compound; symmetry; functional; mean atomic volume [A^3/atom]
Ni3AgCoCuSn2; Pm; PET-OMat-S (machine-learned potential); 14